| crystal | system | method | remark | H(298 K) − ΣH(free reactants, 298 K) [kJ/mol] |
|---|---|---|---|---|
| the reactant complex of the gas-phase protolysis TaHCp2(OH)2 + H2O → TaCp2(OH)3 + H2 | singlet | PW6B95-D3(BJ)//ωB97X-D3(BJ) | not checked against measurements | -31.2 |
| IrHCl2···SiCl(CH3)3 product complex formed by gas-phase ligand exchange between IrCl3 and SiH(CH3)3 | multiplicity = 3 | PW6B95-D3(BJ)//ωB97X-D3(BJ) | not checked against measurements; a run didn't converge; strong spin-orbit coupling is left out | -162.4 |
| reactant complex of the gas-phase ligand exchange Ni(acac)2 + SiCl4 → Ni(acac)Cl + SiCl3OC(CH3)(CHC(CH3)(O)) | triplet; acac: acetylacetonate | PBE0-D3(BJ)//ωB97X-D3(BJ) | not checked against measurements; a ground state's spin is unsure | -21.9 |
| product complex for the gas-phase abstraction reaction GaF3 + GeH3 → GaF2 + GeH3F | multiplicity = 2 | PBE0-D3(BJ)//ωB97X-D3(BJ) | not checked against measurements | -77.7 |
| an intermediate of the gas-phase ligand exchange Rh(C2H5)2Cl + Zn(C2H5)2 → Rh(C2H5)3 + Zn(C2H5)Cl | singlet, with both the old and the new bonds, off the path | PBE0-D3(BJ)//ωB97X-D3(BJ) | not checked against measurements | -75.4 |
| reactant complex of the gas-phase abstraction W((CH3)3CN)2(N(CH3)2)2 + OH → W((CH3)3CN)2(CH3NCH2)(N(CH3)2) + H2O | multiplicity = 2 | ωB97M-V//ωB97X-D3(BJ) | not checked against measurements | -165.0 |
| product complex of the gas-phase protolysis Ru(Me-amd)2(CO)2 + CH3OH → Ru(Me-amd)(CH3O)(CO)2 + HMe-amd | singlet; HMe-amd: N,N'-dimethylacetamidine, Me-amd: N,N'-dimethylacetamidinate | r²SCAN-D4//ωB97X-D3(BJ) | not checked against measurements | -61.6 |
| product complex of the gas-phase protolysis NbCp(CO)4 + HI → NbI(CO)4 + CpH | singlet state | r²SCAN-D4//ωB97X-D3(BJ) | not checked against measurements | 12.3 |
| reactant complex of the gas-phase ligand exchange Pt(CH3)3Cp + AlCl3 → Pt(CH3)3Cl + AlCpCl2 | singlet state | PW6B95-D3(BJ)//ωB97X-D3(BJ) | not checked against measurements | -68.7 |
| reactant adduct of the vapor-phase abstraction step In(CH3)3 + O → In(CH2)(CH3)2 + OH | multiplicity = 3 | ωB97M-V//ωB97X-D3(BJ) | not checked against measurements | -97.0 |
| reaction intermediate of ScBr3 + TiCl4 → ScBr2Cl + TiBrCl3 (ligand exchange, gas phase) | singlet, with both the reactant and the product bonds | PBE0-D3(BJ)//ωB97X-D3(BJ) | not checked against measurements | -78.6 |
| gas-phase pre-insertion complex of YCl3 and SiF2 leading to Y(SiClF2)Cl2 | singlet state | r²SCAN-D4//ωB97X-D3(BJ) | not checked against measurements | -115.8 |